Task: estimate the r2SCAN meta-GGA result for monoclinic MnPd3Cu (C2/c).
Answer: V_zz at the Mn nucleus -1.67 ×10²¹ V/m², EFG asymmetry (Mn) 0.32, magnitude of the Mn quadrupole coupling constant 13.3 MHz, highest Mn NQR frequency 3.92 MHz, V_zz at the Cu nucleus -1.87 ×10²¹ V/m² and EFG asymmetry (Cu) 0.13

Task: estimate the r2SCAN meta-GGA result for rhombohedral La3Ni7B2 (R-3m).
Answer: V_zz at the B nucleus -0.16 ×10²¹ V/m², EFG asymmetry (B) 0.00, magnitude of the B quadrupole coupling constant 0.154 MHz and highest B NQR frequency 0.077 MHz